Calculated properties

At the DD-RSH-CAM with spin-orbit coupling level, KGaTe2 in I4/mcm shows a calculated smallest vertical gap relative to the band gap Eg, both from DD-RSH-CAM of 0.41 eV. At the DD-RSH-CAM with spin-orbit coupling level, YAl3O6 in C2/c shows a calculated smallest vertical gap relative to the band gap Eg, both from DD-RSH-CAM of 0.28 eV. At the DD-RSH-CAM with spin-orbit coupling level, zinc-blende silver(I) iodide shows a calculated smallest vertical gap relative to the band gap Eg, both from DD-RSH-CAM of 0.00 eV. At the DD-RSH-CAM with spin-orbit coupling level, lithium orthoplumbate (Li4PbO4) in Cmcm shows a calculated smallest vertical gap relative to the band gap Eg, both from DD-RSH-CAM of 0.01 eV. According to DD-RSH-CAM with spin-orbit coupling, magnesium arsenide (Mg3As2) in Ia-3 has a calculated smallest vertical gap relative to the band gap Eg, both from DD-RSH-CAM of 0.00 eV. According to DD-RSH-CAM with spin-orbit coupling, Cs2Mg2Be3F12 in P213 has a calculated smallest vertical gap relative to the band gap Eg, both from DD-RSH-CAM of 0.02 eV. At the DD-RSH-CAM level, dipotassium oxide (K2O) in P63/mmc shows a calculated smallest vertical gap relative to the band gap Eg, both from DD-RSH-CAM of 0.00 eV. According to DD-RSH-CAM, magnesium sulphide (MgS) in P63/m has a calculated smallest vertical gap relative to the band gap Eg, both from DD-RSH-CAM of 0.02 eV. According to DD-RSH-CAM with spin-orbit coupling, LiAg2AsO4 in P-42c has a calculated smallest vertical gap relative to the band gap Eg, both from DD-RSH-CAM of 0.00 eV. At the DD-RSH-CAM with spin-orbit coupling level, lanthanum trifluoride (LaF3) in P63/m shows a calculated smallest vertical gap relative to the band gap Eg, both from DD-RSH-CAM of 0.00 eV. At the DD-RSH-CAM level, magnesium cyanamide (MgCN2) in Pnma shows a calculated smallest vertical gap relative to the band gap Eg, both from DD-RSH-CAM of 0.00 eV. At the DD-RSH-CAM with spin-orbit coupling level, AgPS4 in P-1 shows a calculated smallest vertical gap relative to the band gap Eg, both from DD-RSH-CAM of 0.36 eV. At the DD-RSH-CAM with spin-orbit coupling level, Ba(BF4)F in P21 shows a calculated smallest vertical gap relative to the band gap Eg, both from DD-RSH-CAM of 0.00 eV. According to DD-RSH-CAM with spin-orbit coupling, LuAlB2O6 in C2/c has a calculated smallest vertical gap relative to the band gap Eg, both from DD-RSH-CAM of 0.19 eV. According to DD-RSH-CAM with spin-orbit coupling, Cs2Ba2Te3 in I4/mmm has a calculated smallest vertical gap relative to the band gap Eg, both from DD-RSH-CAM of 0.00 eV. At the DD-RSH-CAM with spin-orbit coupling level, tetragonal LiYO2 in I41/amd shows a calculated smallest vertical gap relative to the band gap Eg, both from DD-RSH-CAM of 0.03 eV. According to DD-RSH-CAM with spin-orbit coupling, chalcopyrite silver gallium telluride has a calculated smallest vertical gap relative to the band gap Eg, both from DD-RSH-CAM of 0.00 eV. At the DD-RSH-CAM with spin-orbit coupling level, wurtzite MgTe in P63mc shows a calculated smallest vertical gap relative to the band gap Eg, both from DD-RSH-CAM of 0.00 eV. At the DD-RSH-CAM with spin-orbit coupling level, barium chloride (BaCl2) in R-3m shows a calculated smallest vertical gap relative to the band gap Eg, both from DD-RSH-CAM of 0.00 eV. According to DD-RSH-CAM with spin-orbit coupling, ZnAl2Se4 in I-4 has a calculated smallest vertical gap relative to the band gap Eg, both from DD-RSH-CAM of 0.00 eV. According to DD-RSH-CAM with spin-orbit coupling, indium vanadate (InVO4) in Pbcn has a calculated smallest vertical gap relative to the band gap Eg, both from DD-RSH-CAM of 0.00 eV. At the DD-RSH-CAM with spin-orbit coupling level, MgGa2SiAs4 in I-42m shows a calculated smallest vertical gap relative to the band gap Eg, both from DD-RSH-CAM of 0.00 eV. At the DD-RSH-CAM with spin-orbit coupling level, Rb3Y(AsO4)2 in P-3m1 shows a calculated smallest vertical gap relative to the band gap Eg, both from DD-RSH-CAM of 0.11 eV. According to DD-RSH-CAM with spin-orbit coupling, Mg2Ge2O4(O2) in C2 has a calculated smallest vertical gap relative to the band gap Eg, both from DD-RSH-CAM of 0.00 eV. According to DD-RSH-CAM with spin-orbit coupling, Ba2Sr3(BO3)3Br in C2221 has a calculated smallest vertical gap relative to the band gap Eg, both from DD-RSH-CAM of 0.10 eV.